Formula  Space group  Method  Mixing energy relative to MgHg4S4Se and CdHg4S4Se in the Imm2 structure [meV atom⁻¹]
MgCdHg8S8Se2  C2  optPBE-vdW  0.466